monoclinic ZrO2 by LDA (remark: doubtful: it includes the strain energy of another functional's geometry) -> formation energy -3.83 eV per atom [observed: formation enthalpy -1080 kJ/mol (monoclinic, 298 K)]
Al8Te2Se3S3 (Cm), sheet, 1 layer by vdW-DF-C09 -> calculated band gap 1.38 eV
NbMo, (100) film, about 8 Å thick, with Re for the outermost Mo by GGA-PBE -> mean distance to the nearest neighbour 2.664 Å, height between the outermost atoms 6.343 Å, distance from a replaced site to the nearest atom of the rest of the film 2.591 Å
ZnHgSSe (Pmm2), In substituting for Hg, 1 in 8 by GGA-PBEsol -> calculated gap between filled and empty levels 0.000 eV
C15 Al2Ca, substitutional Zr impurity at the Ca site (Zr_Ca), 25% Zr by GGA-PBEsol -> density of states within about 0.4 eV of the Fermi level 0.466 states/eV per atom
ZnBaOSe (Pm) by GGA-PBE -> formation energy -1.66 eV per atom
hcp Ru(0001) slab, 8.5 Å film by r2SCAN+SOC -> work function 5.00 eV [observed: work function 5.4 eV (hcp, single crystal, (0001) face)]
BaCaSi4 (C2221), (110) surface, 13.0 Å film by WC -> work function 2.42 eV
ordered Zr0.5Ti0.5N(110) slab (P4/mmm), 4.5 Å film by GGA-PBE -> mean distance to the nearest neighbour 2.120 Å, distance between the film's outermost nuclei 2.256 Å, shortest distance between two atoms 2.066 Å
HgSe(10-10) slab (P3_221), 4.9 Å film by GGA-PBEsol -> ionization potential 5.31 eV [observed: HgSe (F-43m): ionisation energy 5.8 eV (photoelectric threshold)]
AlGa2As2Sb(100) slab (Pmn2_1), 4.1 Å film by PET-OMAD-S (machine-learned potential) -> surface energy 0.54 J/m²
stishovite (SiO2) (P42/mnm), N substituting for O, 1 in 16 by PBE+D3(BJ) -> net spin moment of the cell 1 μB, largest spin moment on one atom 0.660 μB
Rh2CdPb2Ge (Fmm2) by LDA -> volume 19.1 Å³ per atom
WS2 (P6_3/mmc) by optB88-vdW -> mean electron effective mass 0.57 electron masses
alpha-KHF2(100) slab, 11.2 Å film by PBE0@PBE -> calculated band gap 9.76 eV
TiSSe, substitutional Sb impurity at the S site (Sb_S) in a sheet, 1 in 12 by GGA-PBE (remark: doubtful: it includes the strain energy of another functional's geometry) -> substitution energy 2.63 eV
BiSb3Te6 (Cm), neutral Te-site vacancy (V_Te) (site 2 of 6), 30-atom cell, from the pure elements by PET-OMAD-S+D3(BJ) (machine-learned potential) -> formation energy 1.48 eV
ordered Sn0.5Ge0.25Si0.25(11-20) slab (R3m), 8.7 Å film, hydrogen-capped by RPBE -> electron affinity 3.42 eV
ordered Sn0.125Ge0.625Si0.25 (P3m1), substitutional Sb impurity at the Sn site (Sb_Sn), 1 in 4 by AM05 (remark: doubtful: it includes the strain energy of another functional's geometry) -> substitution energy 0.48 eV
ordered HgS0.625Se0.375 (P3m1), substitutional As impurity at the S site (As_S) (site 2 of 5), 6.67% As by GGA-PBEsol -> lattice constant a 4.226 Å, lattice constant c 27.74 Å, mean distance from the doped site to its 4 nearest neighbours 2.544 Å, change in volume per atom 0.326 %
SnTaS2Se2 (P2/m), two-dimensional structure, 1 layer by LDA -> calculated band gap 0.00 eV
Na2MgSe2 (Ibam) by GGA-PBEsol -> calculated widest gap near the Fermi level 2.088 eV, calculated gap between filled and empty levels 2.088 eV
CsK3Ag2Bi2 (Pm) by HSE06@PBE -> calculated band gap 1.13 eV
V2ScYSi4S4 (I4mm) by GGA-PBE (remark: doubtful: it includes the strain energy of another functional's geometry) -> energy of mixing from ScVSi2S2 and YVSi2S2 in the P4mm structure 11.22 meV/atom